Calculated properties

At the r2SCAN level, YRhZn4 (space group F-43m) shows a conduction-band effective mass of 0.75 m_e.
At the r2SCAN level, Hf4GaC2S (space group P-6m2) shows an unscreened Drude plasma energy of 3.42 eV, a lowest principal unscreened plasma frequency of 2.20 eV, a lowest plasmon excitation energy of 20.40 eV, a solar absorptance of an opaque sample of 48 %, a light transmittance τ_v of a 10 nm layer of 32 % and a hyperbolic window width of 0.00 eV.
According to r2SCAN, TaNbMoCr (space group F-43m) has a CIE 1976 lightness of 79, a color coordinate a* of -1, a color parameter b* of 0.00 and a C* of 1.
At the r²SCAN with spin–orbit coupling level, RaAgTeF (space group P4/nmm) shows a valence-band spin splitting of 0.00 meV, a k-linear spin-splitting coefficient of the valence band of 0.00 eV Å, a conduction-band spin splitting of 0.00 meV and a conduction-band spin-splitting coefficient α of 0.00 eV Å.